First-principles data

triclinic C4H20B20Te4 (P-1, #2) by HSE → theoretical direct gap Eg^dir 3.21 eV, theoretical band gap including spin-orbit coupling 3.10 eV, theoretical direct band gap with SOC 3.21 eV
PrP3O9 (C2221) by r2SCAN shifted to the HSE06 gap → RI (long-wavelength limit) 1.61, ε_inf 2.60, index of refraction n for 589 nm light 1.62, birefringence Δn at long wavelengths 0.030, birefringence at 589 nm 0.031, Abbe number Vd 74